DFT results

crystal  case  functional  remark  result
bare Ru(0001)  surface Ru atom (bonded to H and 9 Ru; level with the adsorbate-free surface's top heavy atom; one of 3 alike) beside the adsorbed product of the step N2H4 → NHNH2* + H* (N2H4 dissociates at a bond to H), coverage 0.99 per nm²  PBEsol ΔSCF on r2SCAN+rVV10 geometries  the product may have lower forms  Ru 3d5/2 core-electron binding energy (CEBE) from E_F on a scale anchored to one measured line 279.70 eV; Ru 3d5/2 binding energy shift relative to the substrate peak -0.29 eV
pristine RuAl(110)  surface Ru atom (bonded to H, 6 Al and 4 Ru, and to C of the adsorbate; level with the adsorbate-free surface's top heavy atom) beside reacted Sn(NMe2)4 (split into C6H18N3Sn (on Al and Ru) and C2H6N (on Al and Ru)), adsorption density 1.00 nm⁻²  RPBE ΔSCF on r2SCAN+rVV10 geometries  its lab check passed, but had no case like this; its calibration, in a metal, may not carry over; other products may be lower  Ru 3d5/2 core-electron binding energy (CEBE) from E_F on a scale anchored to one measured line 278.62 eV